- H_i in amorphous InGaZnO4, average over samples: HSE06 + transition-state theory with r2SCAN prefactors (remark: a learned potential made the glass; the activation energy is too high, to judge by measurements) log10 of the defect's diffusivity in cm²/s (charge +1, at 100 °C) -18.3, log10 of the defect's diffusivity in cm²/s (charge +1, at 200 °C) -14.8